First-principles data

## scandium orthoniobate (ScNbO4) (I4_1md)
r2SCAN results
modulus of rigidity: 93 GPa
Young's modulus of elasticity: 243 GPa

## MoSi (Pm-3m)
r2SCAN results
modulus of rigidity: 58.3 GPa
Young's modulus of elasticity: 161 GPa

## BaOsO3 (Pm-3m), no spin
r2SCAN results
modulus of rigidity: 34.9 GPa
Young's modulus of elasticity: 99 GPa

## K2Nd2Sb2O (I4/mmm)
PBEsol results
modulus of rigidity: 20 GPa
Young's modulus of elasticity: 49 GPa

## Li2HfO3 (C2/c)
r2SCAN results
modulus of rigidity: 69 GPa
Young's modulus of elasticity: 173 GPa

## BaFe2Al9 (P6/mmm)
r2SCAN results
modulus of rigidity: 49 GPa
Young's modulus of elasticity: 123 GPa

## bismuth zirconate (Bi2Zr2O7) (Fd-3m)
r2SCAN results
modulus of rigidity: 77 GPa
Young's modulus of elasticity: 199 GPa

## LiInPo2 (P-4m2)
r2SCAN results
modulus of rigidity: 9 GPa
Young's modulus of elasticity: 25 GPa

## rock-salt AgBr (Fm-3m)
r2SCAN results
modulus of rigidity: 10 GPa
Young's modulus of elasticity: 28 GPa
experiment: shear modulus 8.78 GPa (rock salt, single crystal, 300 K, Hill average of measured single-crystal constants, ultrasonic pulse), Young's modulus 24.7 GPa

## Tb2FeCoC2 (P4_2/mcm)
r2SCAN results
modulus of rigidity: 67 GPa
Young's modulus of elasticity: 172 GPa

## Cu2ScO4 (C2/c)
r2SCAN+U results
modulus of rigidity: 79 GPa
Young's modulus of elasticity: 207 GPa

## Mn2WSi (Fm-3m)
r2SCAN results
modulus of rigidity: 158 GPa
Young's modulus of elasticity: 404 GPa

## Ta2Mo2O11 (R-3m)
r2SCAN+rVV10 results
modulus of rigidity: 29 GPa
Young's modulus of elasticity: 73 GPa

## KTaO3 (Pm-3m)
r2SCAN results
modulus of rigidity: 135 GPa
Young's modulus of elasticity: 334 GPa
experiment: shear modulus 124 GPa, Young's modulus 316 GPa

## AuGaSe2 (C2)
r2SCAN results
modulus of rigidity: 19 GPa
Young's modulus of elasticity: 48 GPa

## NaCo3Ru4O12 (Im-3)
r2SCAN results
modulus of rigidity: 85 GPa
Young's modulus of elasticity: 227 GPa

## CuMgCdInSe4 (Pc)
r2SCAN+rVV10 results
modulus of rigidity: 18 GPa
Young's modulus of elasticity: 49 GPa

## Cu3PdO4 (Fmmm)
r2SCAN+U results
modulus of rigidity: 31 GPa
Young's modulus of elasticity: 88 GPa

## Co3Ni2Rh6Be2Al3 (P4/mmm)
PBEsol results
modulus of rigidity: 106 GPa
Young's modulus of elasticity: 276 GPa

## Sc3VFe5 (C2/c)
r2SCAN results
modulus of rigidity: 66 GPa
Young's modulus of elasticity: 165 GPa

## CoHfO3 (Pnma)
r2SCAN+U results
modulus of rigidity: 71 GPa
Young's modulus of elasticity: 189 GPa

## Li2V(PO4)F2 (Pna21)
r2SCAN+U results
modulus of rigidity: 41 GPa
Young's modulus of elasticity: 102 GPa

## ZrTiVMn3 (P6_3mc)
PBEsol results
modulus of rigidity: 44 GPa
Young's modulus of elasticity: 124 GPa

## Zr3MnCuAs4 (P63mc)
r2SCAN results
modulus of rigidity: 54 GPa
Young's modulus of elasticity: 140 GPa

## CdSnSb2 (P3m1)
r2SCAN+rVV10 results
modulus of rigidity: 13 GPa
Young's modulus of elasticity: 35 GPa

## CoNi2Cu2 (P4/nmm)
r2SCAN results
modulus of rigidity: 77 GPa
Young's modulus of elasticity: 204 GPa

## Cu2MgO4 (Fd-3m)
r2SCAN results
modulus of rigidity: 66 GPa
Young's modulus of elasticity: 176 GPa

## K2Mn7Fe4O20(OH)2 (P-1)
r2SCAN+U results
modulus of rigidity: 73 GPa
Young's modulus of elasticity: 186 GPa

## Mg4(BH4)(BO3)2F (C2)
r2SCAN+rVV10 results
modulus of rigidity: 14 GPa
Young's modulus of elasticity: 40 GPa

## zinc tin diphosphide (ZnSnP2) (P-4m2)
r2SCAN+rVV10 results
modulus of rigidity: 44 GPa
Young's modulus of elasticity: 110 GPa

## Ti10Mn7C2 (I4/mmm)
r2SCAN results
modulus of rigidity: 67 GPa
Young's modulus of elasticity: 167 GPa

## Sr3Y2Ge3O12 (Ia-3d)
r2SCAN results
modulus of rigidity: 56 GPa
Young's modulus of elasticity: 145 GPa